| crystal | system | functional | remark | adsorption energy before reaction (negative if bound) [eV] | reaction energy (from the separated reactants to the separated products) [eV] | reaction energy (from the separated reactants to the adsorbed products, before desorption) [eV] | desorption energy of the gaseous product [eV] |
|---|---|---|---|---|---|---|---|
| a-SiO<sub>2</sub> surface at a coverage of 4.1 F nm⁻² | etch step (*O)SiF3 + CH3F(g) → *OCH3 + SiF4(g) (CH3F breaking the last Si-O back bond; once the site has reacted with 2 HF), at the Si that starts bonded to F at 1.56, F at 1.57, F at 1.57 and O at 1.60 Å, whose 1.60 Å bond breaks, 1.45 nm² cell | RPBE//r2SCAN+rVV10 | not checked against measurements; one patch of a glass that a learned potential made; one site of one small amorphous model; the surface is metastable, as it has a lower form | -0.16 | -0.34 | 0.27 | -0.61 |